Crystal; System; Method; Remark; Most stable charge state [e]
H-free amorphous silicon oxycarbide (9% C) with one extra Ga atom; Fermi level at the middle of the band gap; PBEsol on r²SCAN geometries; "not checked against measurements; the glass is a bond-switching model"; 1